{"formula": "Ba2CN2Cl2", "sg": "C2/m, no. 12", "xc": "LDA", "E_form [eV atom⁻¹]": -1.99}
{"formula": "ScTa5", "sg": "P-62m, no. 189", "xc": "TM", "E_form [eV atom⁻¹]": 0.31}
{"formula": "BaRh3Ge2", "sg": "P6/mmm, no. 191", "xc": "GGA-PBEsol", "E_form [eV atom⁻¹]": -0.69}
{"formula": "La2CaAl", "sg": "P4/mmm, no. 123", "xc": "OFR2", "E_form [eV atom⁻¹]": -0.15}
{"formula": "SrCa3Ge2O8", "sg": "Pm, no. 6", "xc": "MACE-MPA-0 (machine-learned potential)", "E_form [eV atom⁻¹]": -2.55}
{"formula": "HfZr2SiO8", "sg": "P-42m, no. 111", "xc": "GGA-PBEsol", "E_form [eV atom⁻¹]": -3.34}
{"formula": "Lu3ScTi2Co6", "sg": "Cm, no. 8", "xc": "GGA-PBEsol", "E_form [eV atom⁻¹]": -0.29}
{"formula": "SnGeHfO6", "sg": "P312, no. 149", "xc": "HSE", "E_form [eV atom⁻¹]": -2.18}
{"formula": "Ti2NbWAl2", "sg": "I4mm", "xc": "MACE-MPA-0 (machine-learned potential)", "E_form [eV atom⁻¹]": -0.26}
{"formula": "Hf3S2Se2Te2", "sg": "C2/m, no. 12", "xc": "r2SCAN+D3(BJ)-ATM", "E_form [eV atom⁻¹]": -1.46}
{"formula": "Ti6C3N2", "sg": "C2/m", "xc": "r2SCAN+SOC", "E_form [eV atom⁻¹]": -1.42}
{"formula": "Ag5AlF8", "sg": "C2/m", "xc": "LDA", "remark": "doubtful: it includes the strain energy of another functional's geometry", "E_form [eV atom⁻¹]": -1.71}
{"formula": "Bi2As2STe5", "sg": "R3m, no. 160", "xc": "HSE", "remark": "doubtful: it includes the strain energy of another functional's geometry", "E_form [eV atom⁻¹]": -0.09}
{"formula": "MgPbSeS", "sg": "P1, no. 1", "xc": "rMS-RPBEl", "E_form [eV atom⁻¹]": -0.84}
{"formula": "LuNi4Sn", "sg": "F-43m, no. 216", "xc": "optB88-vdW", "E_form [eV atom⁻¹]": -0.41}
{"formula": "Zr6Cr3NiIr2", "sg": "Cmmm, no. 65", "xc": "SevenNet-0 (machine-learned potential)", "E_form [eV atom⁻¹]": -0.36}
{"formula": "Al2N", "sg": "R-3m, no. 166", "xc": "vdW-DF-cx", "remark": "doubtful: it includes the strain energy of another functional's geometry", "E_form [eV atom⁻¹]": -0.75}
{"formula": "In7Sn3", "sg": "C2/m, no. 12", "xc": "vdW-DF-cx", "remark": "doubtful: it includes the strain energy of another functional's geometry", "E_form [eV atom⁻¹]": -0.01}
{"formula": "NbPtIn", "sg": "F-43m, no. 216", "xc": "HSE", "remark": "doubtful: it includes the strain energy of another functional's geometry", "E_form [eV atom⁻¹]": -0.58}
{"formula": "TiTaNb2Mo4", "sg": "R-3m, no. 166", "xc": "MS-PBEl", "remark": "doubtful: it includes the strain energy of another functional's geometry", "E_form [eV atom⁻¹]": -0.12}
{"formula": "MoNi4", "sg": "R-3m, no. 166", "xc": "AM05", "remark": "doubtful: it includes the strain energy of another functional's geometry", "E_form [eV atom⁻¹]": 0.13}
{"formula": "Sc4AuCu3", "sg": "P4/mmm, no. 123", "xc": "HSE", "E_form [eV atom⁻¹]": -0.43}
{"formula": "TaRhRu2", "sg": "I-4m2, no. 119", "xc": "GGA-PBEsol", "E_form [eV atom⁻¹]": -0.26}
{"formula": "Rh4As4Te3S", "sg": "Cm", "xc": "GGA-PBEsol", "E_form [eV atom⁻¹]": -0.50}
{"formula": "Nb3Se2", "sg": "R-3m", "xc": "BEEF-vdW", "E_form [eV atom⁻¹]": -0.15}
{"formula": "PtAgCu2", "sg": "I4/mmm, no. 139", "xc": "PET-MAD-S 1.6 (machine-learned potential)", "E_form [eV atom⁻¹]": -0.05}
{"formula": "ScPd2Sb", "sg": "I4/mmm", "xc": "r²SCAN", "E_form [eV atom⁻¹]": -0.88}
{"formula": "ScYInGa", "sg": "P4mm, no. 99", "xc": "HSE", "remark": "doubtful: it includes the strain energy of another functional's geometry", "E_form [eV atom⁻¹]": -0.58}
{"formula": "SrMgPdGe2", "sg": "I-4m2", "xc": "GGA-PBEsol", "E_form [eV atom⁻¹]": -0.63}
{"formula": "Ca2SnTe3", "sg": "Immm", "xc": "r²SCAN", "E_form [eV atom⁻¹]": -1.34}
{"formula": "NbWSe4", "sg": "P2/m, no. 10", "xc": "LDA", "remark": "doubtful: it includes the strain energy of another functional's geometry", "E_form [eV atom⁻¹]": -0.55}
{"formula": "BaIr2BP", "sg": "I4mm, no. 107", "xc": "r²SCAN", "E_form [eV atom⁻¹]": -0.81}